hexagonal Ta5N6 (No. 193), H interstitial (H(i)), most stable site, H next to 1 N, host N displaced off the lattice sites | r2SCAN meta-GGA (remark: the real crystal is probably full of vacancies, unlike this ideal one) | shortest H-N distance 1.02 Å | distance of H from the nearest ideal N site (a vacated one) 1.72 Å